Within RPBE, N diffusion along the Σ5 (001) twist grain boundary in fcc Cu (remark: the same calculation in r2SCAN missed its lab check) is found to have a segregation energy relative to the most stable site in bulk Cu (negative = favourable) of -0.49 eV.